{"formula": "Cu", "sg": "Fm-3m", "case": "bismuth as a solute on the (111) face, unreconstructed Cu(557), A steps ({100} microfacets), 12.4 Å wide terraces, 1 Bi atom per 7.6 Å of step edge, with respect to Bi replacing a first-layer Cu atom in the middle of the terrace", "xc": "r²SCAN+rVV10 on rescaled PBEsol geometries", "remark": "not checked against measurements", "E_site (solute replacing Cu at the step edge) [eV]": -0.49, "relative energy of the solute on a first-layer Cu lattice site at the base of the step [eV]": 0.57, "energy of the adatom site at the step, with the extra Cu atom at its bulk chemical potential [eV]": -0.40, "site energy of the solute adsorbed on the terrace, with a bulk reservoir for the extra copper atom [eV]": 0.35}
{"formula": "a-In–Ga–Zn–O with cation ratio In:Ga:Zn = 3:1:1", "case": "O atom (bonded to 2 In, 1 Ga and 1 Zn; 2.87 Å from the defect) at an O vacancy (charge 0; the missing O was bonded to 1 In and 2 Ga; nearest metals In at 1.5 Å, Ga at 1.6 Å, Ga at 2.4 Å, Zn at 2.7 Å and In at 3.4 Å)", "xc": "r2SCAN", "remark": "not checked against measurements; a learned potential made the glass; with the core hole its sign may differ", "O 1s XPS binding energy shift (initial-state approximation) referenced to the mean of all O sites in the defect-free film [eV]": 0.41, "initial-state oxygen 1s core-electron binding energy minus that of the same atom without the defect [eV]": 0.04}
{"formula": "amorphous ternary oxide containing gallium and zinc in a mole ratio of 5 to 1", "case": "O atom (bonded to 4 Ga at 1.86 to 2.18 Å), no defects, quench #4", "xc": "LAK on r²SCAN geometries", "remark": "such values missed their lab check; a learned potential made the glass", "¹⁷O QCC (C_Q) [MHz]": 3.11}
{"formula": "ordered Ga0.25Al0.75P", "sg": "P-43m", "case": "B_Ga, alloy with ordered site occupancies", "xc": "r2SCAN", "B–P nearest-neighbour bond length for charge 0 [angstrom]": 2.07, "magnitude of the B displacement from its lattice site for defect charge 0 [angstrom]": 0.01}
{"formula": "the aqueous equilibrium [Ru(H2O)6]²⁺ + C10H12N2O8⁴⁻ ⇌ [Ru(C10H12N2O8)(H2O)]²⁻ + 5 H2O", "case": "ligand, in any protonation state: ethylenediaminetetraacetate", "xc": "ωB97M-V/SMD//B3LYP-D4 with 12 explicit outer waters", "remark": "this method missed its lab check; the method's mean absolute error on like measurements is 2.5 log units; a structure keeps a stray imaginary mode", "log10 of the association constant at 25 °C": 39.4, "ΔrG° at 25 °C [kJ mol⁻¹]": -224.6}
{"formula": "PtAl2", "sg": "Fm-3m", "case": "fluorite structure, equibiaxial tensile strain in the (100) plane, relaxed along the plane normal", "xc": "r2SCAN", "remark": "past the first instability in r2SCAN", "in-plane normal stress σ_[010] at σ_max (+ for tension) [GPa]": 23.8, "in-plane normal stress perpendicular to [010] at maximum stress (tension positive) [GPa]": 23.8, "d_min(Al–Al) at peak stress (neighbor pairs of the unstrained lattice) [angstrom]": 2.54, "maximum Al-Al distance at maximum stress among pairs that are neighbors at zero strain [angstrom]": 3.66, "smallest platinum–aluminum separation at maximum stress between atoms that were neighbours at zero strain [angstrom]": 2.88, "maximum Pt–Al bond length at peak stress (bonds as defined in the unstrained crystal) [angstrom]": 2.88}
{"formula": "hydroxylated monoclinic HfO2(-111) with 2.3 terminal and 2.3 bridging OH/nm²", "case": "reaction O-H* + SiMe2(NMe2)2 → O-SiMe2(NMe2)* + HNMe2 (first ligand exchange), surface supercell of 1.31 nm²", "xc": "RPBE//r²SCAN+rVV10", "remark": "r2SCAN+rVV10 missed its lab check on barriers; a higher saddle may lie on the way; a lower path may exist; other bonds change too; the barrier may be largely the molecule's release from another site", "ΔE‡_rev, largest rise from a minimum to a saddle [eV]": 1.48}
{"formula": "the reaction Ti(HI)(NH)I3* → Ti(NH)I3* + HI* on N/Ti-terminated TiN(100)", "xc": "harmonic transition-state theory on rev-vdW-DF2", "remark": "this method missed its lab check on barriers; a lower minimum than the products' lies just after the saddle", "log10 kb (s⁻¹ per site, unit coverages) at 300 °C": 11.4}
{"formula": "calcium- and silicon-codoped wurtzite GaN, with 8.33% and 8.33% of cation sites occupied, respectively", "case": "(0001) layer, +2% biaxial strain, one quasi-random Ga40Ca4Si4N48 structure, lowest polarization-inversion path found with no constraint on the path, 48 formula units", "xc": "PBEsol", "remark": "not checked against measurements", "polarization switching barrier [meV per formula unit]": 81.6}
{"formula": "P on Si's site with added H near the interface of HfSiO4 on Si(001)", "case": "3.2 Å into the Si from interface 1, the upper (001) face of Si against HfSiO4", "xc": "r2SCAN", "remark": "one site in one model; its depth differs with its charge; this method missed its lab check", "relaxed O-H bond length, charge +2 [angstrom]": 0.966, "O-H stretch harmonic vibrational frequency in the +2 charge state [cm^-1]": 3698, "anharmonic O-H stretch LVM frequency, charge state +2 [cm^-1]": 3485, "harmonic ν(O-D) at q = +2 [cm^-1]": 2692, "anharmonic O-D stretch wavenumber at charge state +2 [cm^-1]": 2580}
{"formula": "amorphous ternary oxide containing indium and gallium in a mole ratio of 2 to 1", "case": "O atom (bonded to 2 In and 1 Ga at 1.85 to 2.16 Å), no defects, quench #3", "xc": "LAK on r²SCAN geometries", "remark": "such values missed their lab check; a learned potential made the glass", "¹⁷O QCC (C_Q) [MHz]": 4.62}
{"formula": "additional cobalt atom in the amorphous ZrO2 matrix", "case": "defect charge +2, EF at mid-gap, mean over cells (lowest-energy site in each)", "xc": "DD-PBE0 on r²SCAN geometries", "remark": "not checked against measurements; a learned potential made the glass", "insertion energy relative to an isolated Co atom [eV]": -4.89}
{"formula": "hexagonal GaN", "case": "Mg_Ga–Be_Ga center, charge -1, spin 1/2, about C1 symmetry, nucleus: Ga with 4 N at 1.94 to 1.96 Å, 3.43 Å from the atom with the most spin", "xc": "PBEsol on HSE06 geometries", "e²qQ/h for ⁶⁹Ga [MHz]": -8.65, "Voronoi atomic spin population ρ [electrons]": -0.001}
{"formula": "WC", "sg": "P-6m2", "case": "migration of the vanadium interstitial", "xc": "optB86b-vdW on r²SCAN geometries", "remark": "not checked against measurements", "Em in the (001) plane [eV]": 2.19, "migration energy for three-dimensional diffusion [eV]": 3.16, "dissolution energy of V at the rate-limiting saddle point (reference: bulk vanadium) [eV]": 10.40}
{"formula": "gas-phase formation of Ti(CH3O)2I2 and HI from Ti(CH3O)I3 and CH3OH by protonolysis", "xc": "PW6B95-D3(BJ)//ωB97X-D3(BJ)", "remark": "the same calculation in ωB97M-V missed its lab check on activation energies", "activation enthalpy ΔH‡ at 298 K for the singlet pathway from isolated reactants [kJ mol⁻¹]": 15.3}
{"formula": "P21/c monoclinic ZrO2 in which N occupies 3.12% and Cl occupies 3.12% of the anion sites", "case": "fully relaxed Zr32O60N2Cl2 supercell", "xc": "r²SCAN+rVV10", "effective coordination number of Zr": 6.6, "mean bond length around Zr [angstrom]": 2.148, "effective coordination number of O": 3.4, "mean bond length around O [angstrom]": 2.149, "effective coordination number of N": 3.8, "mean bond length around N [angstrom]": 2.104}